Calculated properties

* amorphous form of InGaZnO4, O atom (neighbours In at 2.07 Å (which has 5 O), Zn at 2.08 Å (4 O), In at 2.12 Å (5 O); 2.0 Å from the defect) at an O vacancy with one H 3.5 Å away (charge -1; as H on metal; the missing O was bonded to 3 In and 1 Zn; the metals nearest to the vacant site are Zn at 1.5 Å, Zn at 1.7 Å, Zn at 1.8 Å, Zn at 2.4 Å and Zn at 3.2 Å): HSE06 ΔSCF on r2SCAN geometries (remark: not checked against measurements; a learned potential made the glass; metals trap two of the electrons, and in HSE06 such forms are almost never as stable as charge +1; includes a lasting rearrangement of the glass; without the cell's charged background, about 0.2 eV higher per unit of positive charge) oxygen 1s core-level binding energy minus its mean value in the film without defects -1.24 eV
* shorted metal-ferroelectric-metal structure of Pca2_1 Hf0.5Zr0.5O2(001) with Re(0001) as top and bottom electrodes, 8 cation monolayers, chemically ordered, hcp Re epitaxially strained to the ferroelectric, atomically sharp interfaces, monodomain, P referenced to the Fm-3m fluorite phase: PBEsol on r2SCAN+rVV10 geometries (remark: not checked against measurements; the electrode is strained by up to 5.5%) out-of-plane internal field E_int in the film (positive if parallel to the polarization) 4.9 MV/cm
* clean m-HfO2(001), Cl atom (bonded to Ta, and to Hf of the surface; Cl-Ta 2.40 Å, Cl-surface Hf 2.85 Å) of intact adsorbed TaCl5, surface concentration Γ = 0.95 nm⁻²: r2SCAN ΔSCF on r2SCAN+rVV10 geometries (remark: not checked against measurements; the surface is metastable, as it has a lower form; at best metastable, as a reacted form is lower) core-level Cl 2p3/2 binding-energy shift relative to Cl bonded to Ta in gaseous TaCl5, a mean over 5 such atoms -1.17 eV, initial-state effect on the chlorine 2p3/2 binding-energy shift with respect to Cl bound to Ta in gas-phase TaCl5, an average over 5 such atoms 0.02 eV, final-state relaxation contribution to the Cl 2p3/2 core-level binding-energy shift vs. gaseous TaCl5 (Cl bonded to Ta, mean over 5 such atoms) -1.19 eV
* IrO2 (P42/mnm), Fe migration by the interstitial mechanism: RPBE on r2SCAN geometries (remark: not checked against measurements) migration energy along [001] 0.35 eV, barrier to long-range 3D migration 1.81 eV, highest saddle-point energy along the Fe diffusion path relative to bulk Fe 2.54 eV
* Si0.5Ge0.5(100), with OH on each dimer's Si and H on its Ge, on alternate sides of the row, surface O atom (bonded to Si, and to Si of the adsorbate; level with the adsorbate-free surface's top heavy atom) beside the adsorbed product of the step O-H* + SiH3(NiPr2) → O-SiH3* + HNiPr2, coverage 0.82 per nm²: HSE06 ΔSCF on r2SCAN+rVV10 geometries (remark: its lab check passed, but had no case like this; one random arrangement of the alloy; the product may have lower forms) O 1s core-level binding energy (CLBE, from the surface's pre-adsorption vacuum level, aligned to one measured peak) 536.04 eV
* O vacancy near the interface of orthorhombic Hf0.5Zr0.5O2(100) on amorphous Al2O3, 2.3 Å into the amorphous Al2O3 from interface 1, total charge 0, reaction: the O vacancy + H2 → 2 H on its cations: r2SCAN+rVV10 (remark: one path at one site in one model; not checked against measurements) activation energy of the forward reaction 0.83 eV, activation energy for the reverse reaction, E_a,r 2.07 eV, energy of reaction (final minus initial state) -1.23 eV
* AuAl2 (purple plague) (Fm-3m), vacancy-mediated tantalum diffusion, Al sublattice, paired with V_Al, rich limits at the elemental references or the onset of spontaneous vacancy formation, other compounds not considered: r²SCAN (remark: this method missed its lab check; diffusion in real samples may be far faster) Q with thermal equilibrium vacancies (Au-rich limit) 2.43 eV, Q with thermal equilibrium vacancies (Al-rich limit) 3.16 eV
* hydroxylated wurtzite ZnO(10-10) surface with 3.0 terminal OH, 3.0 bridging OH and 3.0 adsorbed H2O per nm², band of the Zn-O stretch of OH bonded to Zn (4 modes per cell), cell area 1.3 nm²: r2SCAN+rVV10 (remark: such values missed their lab check in r2SCAN+rVV10) lower end of the band's harmonic frequency range 472 1/cm, harmonic vibrational frequency of the band's highest mode 482 1/cm